Simulation summary

crystal & theory & remark & energy change of the surface reaction, each species adsorbed on its own [eV] \\
\hline
dissociation of adsorbed SiFI into adsorbed SiI and F on Si/Ti-terminated C54 TiSi2(131) (a < b < c setting) & RPBE//rev-vdW-DF2 & not checked against measurements; the surface itself rearranges & 0.10 \\
the reaction CHOH* → HCO* + H* on W(110) & rev-vdW-DF2 & not checked against measurements & -1.54 \\